Simulation summary

- NiSmAsO (P4/nmm, no. 129), (110)-oriented surface: r2SCAN r2SCAN E<sub>ads</sub>(H<sub>2</sub>, molecular) -0.16 eV
- AcN<sub>2</sub> (C2/c, no. 15), (111)-oriented surface: r2SCAN r2SCAN E<sub>ads</sub>(H<sub>2</sub>, molecular) -0.14 eV
- Ti3NbC4 (Pm-3m), (100) surface: r2SCAN r2SCAN E<sub>ads</sub>(H<sub>2</sub>, molecular) -0.13 eV
- Hg<sub>7</sub>TiMg<sub>8</sub> (P4mm, no. 99), (108)-oriented surface: r2SCAN r2SCAN E<sub>ads</sub>(H<sub>2</sub>, molecular) -0.33 eV
- Ta16Ru7 (I4/mmm), (001) surface: r2SCAN r2SCAN E<sub>ads</sub>(H<sub>2</sub>, molecular) -0.70 eV
- wolframite-type InVO4 (P2/c), (010) surface: r2SCAN r2SCAN E<sub>ads</sub>(H<sub>2</sub>, molecular) -0.07 eV
- Zn<sub>2</sub>CuNi (P4/mmm, no. 123), (111)-oriented surface: r2SCAN r2SCAN E<sub>ads</sub>(H<sub>2</sub>, molecular) -0.19 eV
- ZnSrO<sub>2</sub> (Pnma, no. 62), (101)-oriented surface: r2SCAN r2SCAN E<sub>ads</sub>(H<sub>2</sub>, molecular) -0.10 eV